Computed values

optB86b-vdW predicts that In2RhAu (P4/mmm) has a density of states within about 0.2 eV of the Fermi level of 0.465 states/eV per atom and a mean Fermi velocity of 6.564 10⁵ m/s.